First-principles data

Crystal & System & Theory & WBI_min(W–F) & W–F Wiberg bond index (highest value) & W–oxo Wiberg bond index & Wiberg index W_W–OH \\
\hline
[WOF4(OH)]²⁻(aq) & octahedral, doublet & ωB97M-V/SMD//B3LYP-D4 with no outer waters & 0.42 & 0.53 & 1.67 & 0.67 \\